the 180° domain wall on the (11-20) plane in wurtzite Al0.750Mg0.125Hf0.125N ((11-20) armchair IDB, one 240-site random-alloy cell) was studied in HSE06 on r2SCAN+rVV10 geometries (remark: not checked against measurements), where its domain wall formation energy (DWE) equals 256 mJ/m² and its mean DW migration barrier, planar wall, per step equals 190 mJ/m².